DFT results

[PBEsol] TiNbGe4 (F222), (110) surface, 8.7 Å film: density of states within about 0.2 eV of the Fermi energy = 0.707 states/eV per atom
[PBEsol] CoAl, (110) thin film, approx. thickness 8 Å, Pt instead of the outermost Al: density of states within about 0.2 eV of the Fermi energy = 1.297 states/eV per atom, spin polarization near EF = -64.39 %, largest on-site spin moment = 1.747 μ_B
[PBEsol] alpha-MoSi2 (I4/mmm), (001) surface, 7.8 Å film: density of states within about 0.2 eV of the Fermi energy = 0.484 states/eV per atom
[PBEsol] WGeSi, (100) thin film, ~8 Å thick: density of states within about 0.2 eV of the Fermi energy = 0.552 states/eV per atom
[WC] face-centered cubic Mg, (311) face, thickness t = 8.1 Å: density of states within about 0.2 eV of the Fermi energy = 0.477 states/eV per atom
[AM05] NaAlSi (No. 129): density of states within about 0.2 eV of the Fermi energy = 0.144 states/eV per atom
[PBEsol] CuInAl (Fmmm), (110) surface, 8.8 Å film: density of states within about 0.2 eV of the Fermi energy = 0.376 states/eV per atom
[PBE] CaPd2Ge2 (No. 139), (100) face, thickness t = 4.4 Å: density of states within about 0.2 eV of the Fermi energy = 0.735 states/eV per atom
[PBEsol] Zr2Ta3 (No. 166), (0001) face, thickness t = 4.9 Å: density of states within about 0.2 eV of the Fermi energy = 1.898 states/eV per atom
[PBE] Co2HfSi2 (No. 139), (100) face, thickness t = 3.7 Å: density of states within about 0.2 eV of the Fermi energy = 0.826 states/eV per atom
[optB88-vdW] FePt2Ni (No. 47), (110) face, thickness t = 6.5 Å: density of states within about 0.2 eV of the Fermi energy = 1.072 states/eV per atom, spin polarization near EF = -55.33 %, largest on-site spin moment = 3.166 μ_B
[PBE] ordered Zr0.25Ti0.75N (No. 166): density of states within about 0.2 eV of the Fermi energy = 0.410 states/eV per atom
[PBE] TaMo, (010) thin film, roughly 9 Å in thickness, a {110} face of the cubic parent, outermost tantalum substituted with tungsten: density of states within about 0.2 eV of the Fermi energy = 0.756 states/eV per atom
[r²SCAN] Si-II, (001) face, thickness t = 10.6 Å (remark: doubtful): density of states within about 0.2 eV of the Fermi energy = 0.320 states/eV per atom
[RPBE] TaWGe2Si2, (100) thin film, ca. 8 Å thick, in the ordered crystal's own setting (remark: doubtful): density of states within about 0.2 eV of the Fermi energy = 0.682 states/eV per atom
[PBEsol] osbornite (TiN), (110) face, thickness t = 9.0 Å: density of states within about 0.2 eV of the Fermi energy = 0.397 states/eV per atom
[LDA] hcp Sc (P63/mmc), (10-10) surface, 8.6 Å film: density of states within about 0.2 eV of the Fermi energy = 2.082 states/eV per atom
[PBE] MnZnTe2, (10-10) film, about 11 Å thick: density of states within about 0.2 eV of the Fermi energy = 0.387 states/eV per atom, spin polarization near EF = 2.59 %, largest on-site spin moment = 4.176 μ_B
[PBEsol] C54 TiGe2 (No. 70), (100) face, thickness t = 6.2 Å: density of states within about 0.2 eV of the Fermi energy = 0.858 states/eV per atom
[PBE] VOTe (No. 65): density of states within about 0.2 eV of the Fermi energy = 0.739 states/eV per atom, spin polarization near EF = 75.93 %, largest on-site spin moment = 1.481 μ_B
[PBEsol] AuCd (No. 166), (11-20) face, thickness t = 9.0 Å: density of states within about 0.2 eV of the Fermi energy = 0.350 states/eV per atom
[revPBE] FeB, (001) thin film, approx. thickness 8 Å, Mn instead of the outermost Fe: density of states within about 0.2 eV of the Fermi energy = 0.602 states/eV per atom, spin polarization near EF = -41.55 %, largest on-site spin moment = 2.608 μ_B
[PBE] ordered W0.5Mo0.5Si2 (No. 123): density of states within about 0.2 eV of the Fermi energy = 0.086 states/eV per atom
[r²SCAN] TaW (Cmmm), (010) surface, 11.6 Å film: density of states within about 0.2 eV of the Fermi energy = 0.755 states/eV per atom
[PBEsol] awaruite (Ni3Fe), (111) face, thickness t = 4.0 Å: density of states within about 0.2 eV of the Fermi energy = 1.183 states/eV per atom, spin polarization near EF = -67.83 %, largest on-site spin moment = 2.852 μ_B
[LDA] B19 TiPt (No. 51): density of states within about 0.2 eV of the Fermi energy = 1.024 states/eV per atom, ⟨vF⟩ = 3.360 10⁵ m/s
[LDA+SOC] Mg3Au, (0001) thin film, approx. thickness 8 Å, In instead of the outermost Mg: density of states within about 0.2 eV of the Fermi energy = 0.368 states/eV per atom
[PBEsol] CSi3 (P3m1), (11-20) surface, 5.0 Å film: density of states within about 0.2 eV of the Fermi energy = 0.432 states/eV per atom
[PBEsol] AgCu2Sn (No. 31), (100) face, thickness t = 4.4 Å: density of states within about 0.2 eV of the Fermi energy = 0.394 states/eV per atom
[PBE] HfTiC (No. 65), (100) face, thickness t = 3.5 Å: density of states within about 0.2 eV of the Fermi energy = 1.479 states/eV per atom
[PBE+D3] MgIn2Sb (No. 8), (010) face, thickness t = 10.3 Å: density of states within about 0.2 eV of the Fermi energy = 0.413 states/eV per atom
[PW91] Au3Li (Pm-3m), (111) surface, 6.9 Å film (remark: doubtful): density of states within about 0.2 eV of the Fermi energy = 0.415 states/eV per atom